First-principles data

compound & symmetry & system & functional & remark & result \\
\hline
CdZrN$_2$ & No. 166 & - & PBE & - & m$_h$* (harmonic average over directions) 0.604 mₑ \\
NiFe & R-3m & (11-20) surface, 8.7 Å film & PET-OMat-S (machine-learned potential) & - & γ$_{surf}$ 2.33 J/m² \\
NbMoS$_4$ & No. 31 & - & PET-MAD-S 1.6 (machine-learned potential) & - & G$_H$ 67.66 GPa; Hill-averaged Young's modulus 160.9 GPa; max. Γ phonon freq. (computed cell) 466.9 cm-1; Poisson's ratio (Voigt–Reuss–Hill average) 0.189; longitudinal acoustic velocity (polycrystalline average) 6.141 km/s; polycrystalline transverse sound velocity 3.803 km/s \\
aluminum trichloride & No. 12 & atomically thin sheet, 1 layer & PBE0@PBE & - & computed smallest direct gap 7.803 eV \\
ordered In$_{0.5}$Ga$_{0.5}$N & No. 156 & - & PBEsol & - & cell parameter a 3.351 Å; unit cell dimension c 5.493 Å; ρ 6.609 g/cc; mean NN distance 1.993 Å; minimum interatomic distance 1.925 Å \\
GeC$_3$ & No. 115 & neutral lithium interstitial ($\mathrm{Li_{i}}$), 32-atom cell & PBEsol & - & maximum host-atom displacement 0.083 Å \\
ordered Ta$_{0.5}$Nb$_{0.5}$C & No. 123 & (110)-oriented surface, 4.5 Å film & optB88-vdW & - & work function Φ 3.76 eV \\
ordered Ge$_{0.375}$Sn$_{0.25}$Si$_{0.375}$ & No. 8 & - & GFN1-xTB (tight binding) & - & V/N 26.3 A^3/atom \\
rutile ruthenium oxide & - & chlorine substitutional on oxygen ($\mathrm{Cl_{O}}$), 1 in 16 & LAK & doubtful: it includes the strain energy of another functional's geometry & ΔE$_{sub}$ 2.39 eV \\
ilmenite cadmium metastannate & - & (0001)-oriented surface, 20.0 Å film & PBEsol & - & electron affinity 5.11 eV \\
Sc$_2$AlN$_3$ & No. 12 & - & PBE & - & bulk modulus B$_0$ 207 GPa \\
Ga$_5$AlN$_6$ & No. 156 & phosphorus substitutional on nitrogen ($\mathrm{P_{N}}$) (site 2 of 6), 1 in 24 & PBE+D3 & doubtful: it includes the strain energy of another functional's geometry & ΔE$_{sub}$ 2.83 eV \\
ordered GeS$_{0.5}$Te$_{0.5}$ & No. 8 & (010)-oriented surface, 16.1 Å film & HSE06 & - & electron affinity 3.89 eV \\
TlIn$_2$SbS$_4$ & No. 121 & - & WC & - & computed band gap 0.61 eV \\
platinum ditelluride & - & atomically thin sheet & HSE06 & - & ionization potential 5.12 eV \\
scotlandite (lead(II) sulfite) & - & - & PBE & - & computed smallest direct gap 3.185 eV \\
monoclinic Cr$_3$Te$_4$ & - & (110)-oriented surface, 11.2 Å film & PBEsol & - & DOS within ~0.2 eV of E$_F$ 0.374 states/eV per atom; spin polarisation in the vicinity of the Fermi level 93.49 %; largest local magnetic moment (spin contribution) 3.238 Bohr magnetons \\
TiTaC$_2$ & No. 59 & hafnium substitutional on titanium ($\mathrm{Hf_{Ti}}$), 1 in 8 & PBEsol & - & DOS within ~0.4 eV of E$_F$ 0.295 states/eV per atom \\
Cd3SeTe2 & Imm2 & (010) surface, 6.7 Å film & LAK & - & electron affinity 3.75 eV \\
As$_2$FeAlO$_6$ & No. 160 & neutral arsenic-on-iron antisite ($\mathrm{As_{Fe}}$), 40-atom cell, from the pure elements & PBEsol & doubtful & ΔE$_f$ 1.12 eV \\
MoFeAl & I4mm & (100) surface, 7.1 Å film & MACE-MPA-0 (machine-learned potential) & - & γ$_{surf}$ 2.66 J/m² \\
NiSi2 & Fm-3m & (111) surface, 18.7 Å film & r2SCAN & doubtful: it includes the strain energy of another functional's geometry & γ$_{surf}$ 1.15 J/m² \\
TiVO$_4$ & No. 119 & - & CHGNet 0.3.0 (machine-learned potential) & without LO-TO splitting & maximum zone-center phonon frequency (no LO-TO splitting) 473 cm-1 \\
Co$_3$Cu & No. 139 & (100)-oriented surface, 5.2 Å film & PBEsol & - & computed band gap 0.00 eV \\